cubic LiVCo<sub>2</sub> [Fm-3m, #225] by DFT-PBE -> magnetic moment per atom 0.0 μ_B/atom
hexagonal CsNiI<sub>3</sub> [P6<sub>3</sub>/mmc, #194] by DFT-PBE -> magnetic moment per atom 0.0 μ_B/atom
rhombohedral Ba<sub>3</sub>WO<sub>6</sub> [R-3c, #167] by DFT-r2SCAN -> magnetic moment per atom 0.0 μ_B/atom
orthorhombic MnH(NH₂) [#28] by r2SCAN+rVV10 -> magnetic moment per atom 0.0 μ_B/atom
orthorhombic V<sub>2</sub>WPN [Cmcm, #63] by DFT-r2SCAN -> magnetic moment per atom 0.0 μ_B/atom
Li5Sr [P6/mmm] by DFT-r2SCAN -> magnetic moment per atom 0.0 μ_B/atom
orthorhombic ZrV<sub>2</sub>Be<sub>2</sub>B<sub>2</sub> [Cmmm, #65] by DFT-r2SCAN -> magnetic moment per atom 0.0 μ_B/atom
orthorhombic NaV<sub>2</sub>O<sub>5</sub> [Cmcm, #63] by r2SCAN+U -> magnetic moment per atom 0.0 μ_B/atom
RbGeBr3 [Pna21] by DFT-r2SCAN -> magnetic moment per atom 0.0 μ_B/atom
tetragonal CsAgSe [I4/mmm, #139] by DFT-HSE06 -> magnetic moment per atom 0.0 μ_B/atom
monoclinic ScCrF<sub>5</sub> [C2/m, #12] by r2SCAN+U+rVV10 (remark: the magnetic order is undecided) -> magnetic moment per atom 0.6 μ_B/atom
SrCaSi [Pnma] by LAK -> magnetic moment per atom 0.0 μ_B/atom
trigonal PdGeTeO<sub>6</sub> [P312, #149] by DFT-r2SCAN -> magnetic moment per atom 0.0 μ_B/atom
tetragonal YAg<sub>2</sub> [I4/mmm, #139] by DFT-r2SCAN -> magnetic moment per atom 0.0 μ_B/atom
half-Heusler ScPdSb [F-43m] by DFT-r2SCAN -> magnetic moment per atom 0.0 μ_B/atom
orthorhombic RbCu<sub>2</sub>F<sub>7</sub> [Cmmm, #65] by DFT-r2SCAN -> magnetic moment per atom 0.0 μ_B/atom